DFT results

Crystal & Case & Method & Remark & Defect formation energy at the valence band maximum (q = -3) [eV] \\
\hline
4H-carborundum & Cu substitutional on Si (CuSi), Wyckoff site 2b, CN = 4 (C), d_avg = 1.89 Å, elemental reservoirs & hybrid DFT (HSE06) & not checked against measurements & 11.63 \\